DFT results

[rev-vdW-DF2] ordered W0.5Mo0.5Te2 (space group P-3m1, trigonal), +2% uniaxial deformation along [0001]: elastic strain energy = 1.145 meV atom⁻¹, stress along the uniaxial loading direction (positive for tension) = 0.758 GPa